Computed values

Crystal, Symmetry, Method, Result
Cs3RbNp2Te6, C2/m, r²SCAN+rVV10 shifted to the HSE06 gap, calculated offset of the absorption onset above the band gap 0.21 eV; direct absorption onset at α = 10 μm⁻¹ 2.09 eV; absorption coefficient at 589 nm from direct transitions 10 per μm; maximum theoretical PV efficiency for a 0.5-micrometer-thick absorber (direct absorption only) 26.4 %
TiCo4Ga, F-43m, DFT-r2SCAN, spontaneous magnetization 0.94 T; P(EF) -22 %
Ca5Au4Ge, P4/mmm, DFT-r2SCAN, mean Bader basin volume V_Bader of Ca 13.8 Å³; mean Bader basin volume V_Bader of Au 33.1 Å³; mean Bader basin volume V_Bader of Ge 33.7 Å³
Cs2AgSe6, P-1, r²SCAN+rVV10, volume per atom 33.0 Å^3/atom
ScMn2Ni9, P4/mmm, DFT-r2SCAN, NN Ni–Ni separation 2.49 Å; nearest-neighbour Mn–Ni distance 2.50 Å; nearest-neighbour Sc–Ni distance 2.54 Å
Cu2HgO4, I41/a, DFT-r2SCAN, shear elastic modulus 43.4 GPa; E-modulus 118 GPa; Poisson's ratio 0.36; ρ_calc 8.38 g/cm³; incompressibility K 136 GPa; universal anisotropy factor AU 0.97
Li4FeN2, P-1, DFT-r2SCAN, spacing between the uppermost valence band and the next one of like spin 0.05 eV
Gd(OH)Se, P21/m, DFT-r2SCAN, mean Bader basin volume V_Bader of Gd 16.3 Å³; mean Bader basin volume V_Bader of O 14.9 Å³; mean Bader basin volume V_Bader of H 2.6 Å³; mean Bader basin volume V_Bader of Se 35.7 Å³
SrMgCdCl6, P-31c, DFT-HSE06, calculated E_gap 5.86 eV
Hf4RuZn3, P4/mmm, DFT-r2SCAN, ΔHf -0.38 eV atom⁻¹
Pt5Cu2In, Pbam, DFT-r2SCAN, electronic DOS at the Fermi energy 0.52 per eV per atom
MgCu2Zn4, I4/mmm, DFT-r2SCAN, average net Bader charge per Mg atom 1.59 e; average net Bader charge per Cu atom -0.20 e; average net Bader charge per Zn atom -0.30 e
TlCaRhF6, Imma, DFT-r2SCAN, nearest-neighbour Rh–F distance 1.97 Å; nearest-neighbour Ca–F distance 2.21 Å; nearest-neighbour Tl–F distance 2.52 Å
Ag2Au6Si, P-62m, DFT-r2SCAN, CIELAB lightness 87; a* -1; b* (CIELAB color) 11; C* (CIELAB color) 11
GaS, R-3m, r²SCAN+rVV10, electron effective mass m* 0.52 m0
Ba2AcNbO6, R-3, r²SCAN shifted to the HSE06 gap, direct absorption onset at α = 1 μm⁻¹ 5.01 eV; calculated offset of the absorption onset above the band gap 0.28 eV; direct absorption onset at α = 10 μm⁻¹ 5.52 eV; absorption coefficient at 589 nm from direct transitions 0.00 per μm; maximum theoretical PV efficiency for a 0.5-micrometer-thick absorber (direct absorption only) 0.0 %
MgCN2, P63/mmc, DFT-r2SCAN, 2p-projected electron count per C site in the occupied bands 1.9; normalized first moment of the occupied C 2p projected density of states about the VBM -5.05 eV; 2p-projected electron count per N site in the occupied bands 4.2; normalized first moment of the occupied N 2p projected density of states about the VBM -3.62 eV
HfPd9Cu2, P4/mmm, DFT-r2SCAN, volume-normalised absorption cross-section of a small spherical particle in water over 400–700 nm 16 μm²/μm³; volume-normalised absorption cross-section of a small spherical particle in water over 700–1350 nm 4.3 μm²/μm³
Tl6WO12, R-3, r²SCAN shifted to the HSE06 gap, calculated offset of the absorption onset above the band gap 0.44 eV; direct absorption onset at α = 10 μm⁻¹ 2.91 eV; absorption coefficient at 589 nm from direct transitions 2.1 per μm; maximum theoretical PV efficiency for a 0.5-micrometer-thick absorber (direct absorption only) 19.8 %
ErNi2Ge2, I4/mmm, DFT-r2SCAN, interband imaginary permittivity ε″ at 3 eV 9.9; interband imaginary permittivity ε″ at 5 eV 8.7
LaAg(CO3)2, C2/c, DFT-r2SCAN, 2p-projected electron count per C site in the occupied bands 1.4; normalized first moment of the occupied C 2p projected density of states about the VBM -6.51 eV; 2p-projected electron count per O site in the occupied bands 4.7; normalized first moment of the occupied O 2p projected density of states about the VBM -3.71 eV
K2ZnSnSe4, I-42m, r²SCAN+rVV10, mean Bader basin volume V_Bader of K 19.9 Å³; mean Bader basin volume V_Bader of Zn 14.7 Å³; mean Bader basin volume V_Bader of Sn 19.9 Å³; mean Bader basin volume V_Bader of Se 34.8 Å³
LaMgCrSnO6, Pc, r²SCAN+U, hull distance 136 meV/atom; ρ_calc 6.13 g/cm³; SOC-corrected formation energy -2.683 eV atom⁻¹
Re2NS2Cl11, C2/c, r²SCAN+rVV10 shifted to the HSE06 gap, calculated offset of the absorption onset above the band gap 0.02 eV; direct absorption onset at α = 10 μm⁻¹ 2.75 eV; absorption coefficient at 589 nm from direct transitions 0.00 per μm; maximum theoretical PV efficiency for a 0.5-micrometer-thick absorber (direct absorption only) 12.3 %